Calculated properties

compound, method, remark, O_ads coverage [ML]
"oxygen on a monolayer of Pd on Ru(0001), after 30 L of O2 at 200 K", kinetic Monte Carlo on the mean of r²SCAN and BEEF-vdW, -, 0.00
vanadium (110) surface with adsorbed O from an O2 exposure of 100 × 10⁻⁶ Torr·s at 250 K, kinetic Monte Carlo on the mean of r²SCAN and BEEF-vdW, a bulk oxide is more stable, 1
O adsorbed on monolayer Rh on Ru(0001) after exposure to 3 L of O2 at 400 K, kinetic Monte Carlo on the mean of r²SCAN and BEEF-vdW, -, 0.26
"oxygen on Ru(0001) at +2% strain, after 14 L of O2 at 400 K", kinetic Monte Carlo on BEEF-vdW (VASP), -, 0.68